Computed values

monoclinic Ga$_2$Al$_3$P$_5$ [C2, No. 5]
functional: DFT-PBEsol
lowest zone-center optical phonon frequency (negative if imaginary): 116.6 cm-1
mean high-frequency relative permittivity: 9.175
long-wavelength refractive index n$_∞$ averaged over polarisation directions: 3.029

orthorhombic KCuHgI$_4$ [P222, No. 16]
functional: MACE-MPA-0 (machine-learned potential)
lowest zone-center optical phonon frequency (negative if imaginary): 25.99 cm-1

orthorhombic InGaNAs [Pmm2, No. 25]
functional: DFT-PBE
lowest zone-center optical phonon frequency (negative if imaginary): 79.92 cm-1

cubic HfNiGe [F$\bar{4}$3m, No. 216], +2% biaxial strain in the (001) plane, other dimensions held
functional: MACE-MPA-0+D3(BJ) (machine-learned potential)
lowest zone-center optical phonon frequency (negative if imaginary): 169.5 cm-1

YPtBi [F-43m]
functional: MACE-MPA-0+D3(BJ) (machine-learned potential)
lowest zone-center optical phonon frequency (negative if imaginary): 120.6 cm-1

orthorhombic TiTeO$_4$ [Cmmm, No. 65]
functional: SevenNet-l3i5 (machine-learned potential)
lowest zone-center optical phonon frequency (negative if imaginary): -314.3 cm-1

monoclinic SnGe$_7$Pb$_4$ [Cm, No. 8]
functional: MACE-MPA-0 (machine-learned potential)
lowest zone-center optical phonon frequency (negative if imaginary): 23.56 cm-1

tetragonal HgZnTe$_2$ [P$\bar{4}$m2, No. 115], -3% uniaxial strain along [001]
functional: PET-OMat-S (machine-learned potential)
lowest zone-center optical phonon frequency (negative if imaginary): 31.16 cm-1

Ga5AlP3As3 [Pmm2]
functional: GFN1-xTB (tight binding)
lowest zone-center optical phonon frequency (negative if imaginary): 48.74 cm-1

cubic BaCaTi$_2$O$_6$ [Fm$\bar{3}$m, No. 225], +3% biaxial strain in the (110) plane
functional: rigid-ion Morse (force field)
lowest zone-center optical phonon frequency (negative if imaginary): 13.51 cm-1

monoclinic HfTaC$_2$ [Cm, No. 8]
functional: PET-OMAD-S (machine-learned potential)
lowest zone-center optical phonon frequency (negative if imaginary): 123.0 cm-1

monoclinic YScGa$_4$N$_6$ [Cm, No. 8]
functional: SevenNet-l3i5 (machine-learned potential)
lowest zone-center optical phonon frequency (negative if imaginary): 122.0 cm-1

tetragonal tungsten digermanide (WGe$_2$) [I4/mmm, No. 139]
functional: DFT-PBE
lowest zone-center optical phonon frequency (negative if imaginary): 163.2 cm-1

ferroelectric orthorhombic hafnium oxide, +0.8% uniaxial strain along [100]
functional: PET-OMat-S (machine-learned potential)
lowest zone-center optical phonon frequency (negative if imaginary): 116.4 cm-1

2H-WSe2 [P63/mmc]
functional: DFT (LDA)
lowest zone-center optical phonon frequency (negative if imaginary): 25.22 cm-1

orthorhombic CoNiCu$_2$ [Imm2, No. 44]
functional: SevenNet-0 (machine-learned potential)
lowest zone-center optical phonon frequency (negative if imaginary): 109.4 cm-1

cubic Mg$_3$Cu$_3$As$_4$ [P$\bar{4}$3m, No. 215]
functional: DFT-PBEsol
lowest zone-center optical phonon frequency (negative if imaginary): 37.24 cm-1

galena (PbS) [Fm-3m], +0.5% biaxial strain in the (001) plane
functional: DFT-PBE
lowest zone-center optical phonon frequency (negative if imaginary): 33.34 cm-1

wurtzite aluminum phosphide [P6$_3$mc, No. 186], +2% uniaxial strain along [1-100], other dimensions held
functional: GFN1-xTB (tight binding)
lowest zone-center optical phonon frequency (negative if imaginary): 95.00 cm-1

SiGe [Pmma], +3% biaxial strain in the (010) plane
functional: DFT-PBEsol
lowest zone-center optical phonon frequency (negative if imaginary): 100.8 cm-1

trigonal SrCdZnAs$_2$ [P3m1, No. 156]
functional: DFT-PBE
lowest zone-center optical phonon frequency (negative if imaginary): 52.34 cm-1

orthorhombic Au$_2$SiPSb [Amm2, No. 38]
functional: SevenNet-0 (machine-learned potential)
lowest zone-center optical phonon frequency (negative if imaginary): -33.06 cm-1

Zr2SSe3 [P3m1]
functional: PBE+D3(BJ)
lowest zone-center optical phonon frequency (negative if imaginary): 29.82 cm-1

K4PtNiH4 [P4/mmm, No. 123], [110] axis strained uniaxially by -2%
functional: MACE-MPA-0+D3(BJ) (machine-learned potential)
lowest zone-center optical phonon frequency (negative if imaginary): 31.85 cm-1